* W (110), bare, reaction MoCl5 → MoCl4* + Cl* at a full inhibitor layer of 1,3-dimethylimidazol-2-ylidene (bound by IMe → C5H7N2* + ½ H2; 3.4 per nm²), 1.48 nm² supercell: rev-vdW-DF2//r2SCAN+rVV10 (remark: not checked against measurements; the inhibitors move aside, over an unknown barrier) reaction energy from the separated reactants to the adsorbed products -3.09 eV
* the reaction CH3Cl* → CH3* + Cl* on Ni(111): r2SCAN+rVV10//rev-vdW-DF2 (remark: not checked against measurements) ΔEr (each adsorbed species calculated separately) -1.84 eV
* otherwise H-terminated Si(001)-(2×1), reaction GeCl2(g) → GeCl2* (addition to dangling bonds; the Ge atom bridges the two sites) at the two atoms of one dimer (bare Si and bare Si), 2.36 nm² surface cell: RPBE//r2SCAN+rVV10 (remark: not checked against measurements) reaction energy ΔE, separated reactants → product -0.94 eV
* amorphous WO3 with 4.1 OH/nm² (model of the native oxide on W), reaction O-[C3H9Si]* + Hf(NMe2)4 → O-Hf(NMe2)3* + [C3H9Si]NMe2 (Hf(NMe2)4 = tetrakis(dimethylamido)hafnium) at a full inhibitor layer of (dimethylamino)trimethylsilane (bound by SiMe3(NMe2) + H* → SiC3H9* + C2H7N; 2.7 per nm²), 1.46 nm² supercell: HSE06-D3(BJ)//r2SCAN+rVV10 (remark: not checked against measurements; a surface atom is drawn up, over an unknown barrier; one patch of a glass that a learned potential made) reaction energy from the separated reactants to the adsorbed products 0.28 eV, net reaction energy with reactants and products at infinite separation 0.28 eV
* surface reaction CHC_ads → C2_ads + H_ads on Ru(0001) with 3.9 × 10¹⁴ cm⁻² of preadsorbed CN, surface cell area 1.02 nm²: rev-vdW-DF2 (remark: not checked against measurements) ΔEr (each adsorbed species calculated separately) 0.75 eV
* dissociation of adsorbed Al(C2H5) into Al* and C2H5* on Al/Ni-terminated NiAl(110): optB88-vdW//rev-vdW-DF2 (remark: this method puts whole depositions too far uphill) ΔEr (each adsorbed species calculated separately) 1.20 eV
* *SiHN(CH3)2 → *N(CH3)2 + *SiH on the Si-terminated (111) facet of C54-TiSi2: rev-vdW-DF2 (remark: not checked against measurements) ΔEr (each adsorbed species calculated separately) 0.00 eV
* the reaction SiCl2* → SiCl* + Cl* on Si-terminated NbSi2(10-12): rev-vdW-DF2 (remark: not checked against measurements) ΔEr (each adsorbed species calculated separately) -0.88 eV